Simulation summary

Within PBE+D3(BJ), ordered CuCl0.5I0.5 (No. 99) is found to have a hole mass (harmonic mean over directions) of 0.653 m_e, a shear modulus (Hill average) of 10.41 GPa, a Young's modulus (Hill average) of 27.44 GPa, an elastic constant C11 of 61.02 GPa and an elastic constant C12 of 13.46 GPa.
Mg2SnSe3 (Immm) (on the lattice of Mg2SnS3) was studied in DFT-PBEsol, where its mean distance to the nearest neighbour equals 2.632 Å and its mean distance from the Se site to its 6 nearest neighbours equals 2.711 Å.
Within PET-OMAD-S (machine-learned potential), NbN (I41md) (-2.25% biaxial strain in the (001) plane) (remark: without LO-TO splitting) is found to have a top optical phonon of 547 cm⁻¹.
Within DFT-PBEsol, Co2Cu2Al (No. 44) (-1% [100] uniaxial strain) (remark: doubtful) is found to have a uniaxial stress, positive in tension of -1.546 GPa.